{"formula": "tetragonal Mg2Ru2Sn", "sg": "#127", "xc": "MACE-MPA-0 (machine-learned potential)", "elastic constant C44 [GPa]": 42.73, "ν_VRH": 0.327, "polycrystalline longitudinal sound velocity [km/s]": 4.748, "speed of sound (shear waves, polycrystal) [km/s]": 2.405, "elastic-constant Debye temperature TD [K]": 304.6}
{"formula": "tetragonal Heusler MnRh2Sb", "xc": "MACE-MPA-0 (machine-learned potential)", "elastic constant C44 [GPa]": 69.28, "ν_VRH": 0.368, "polycrystalline longitudinal sound velocity [km/s]": 4.895, "speed of sound (shear waves, polycrystal) [km/s]": 2.236, "elastic-constant Debye temperature TD [K]": 299.2}